Calculated properties

RPBE//rev-vdW-DF2 run on bond-breaking step COOH* → CO2* + hydrogen adatom on rhodium (211) with a preadsorbed CO density of 5.6 nm⁻², 1.07 nm² cell (remark: not checked against measurements) finished: reaction energy with each species adsorbed separately = -0.29 eV
optB88-vdW//rev-vdW-DF2 run on breakdown of Hf(NH2)F3 already adsorbed on Hf/N-terminated HfN(100) into HfF3* and NH2* (remark: this method puts whole depositions too far uphill) finished: reaction energy with each species adsorbed separately = 0.85 eV
HSE06-D3(BJ)//r²SCAN+rVV10 run on Si(100)-(2×1), with one OH and one H on each dimer, and every OH on the same side of the row, etch step (*Si)2(*SiH)Si(OH) + HBr(g) → (*Si)2SiBr(OH) + *SiH2 (HBr breaking the Si-Si dimer bond), 1.18 nm² cell (remark: not checked against measurements; the surface is metastable, as it has a lower form) finished: energy of the product relative to the separated reactants = -1.04 eV
optB88-vdW//rev-vdW-DF2 run on reaction Mo((CH3)3CN)2* → Mo(CH3C(CH2)(CH3)N)((CH3)3CN)* + H* on Mo/Si-terminated tetragonal MoSi2(110) (remark: this method puts whole depositions too far uphill) finished: reaction energy with each species adsorbed separately = 0.28 eV